Computed values

| Compound | Space group | System | Theory | Average volume per atom [A^3/atom] |
|---|---|---|---|---|
| PbNb6S16 | Amm2, no. 38 | pressurized to 1 GPa | PET-OMat-S (machine-learned potential) | 22.9 |
| Ni10SnSiSe4 | Cmmm, no. 65 | -2.4% strain applied along the [001] axis | r2SCAN+rVV10 | 14.5 |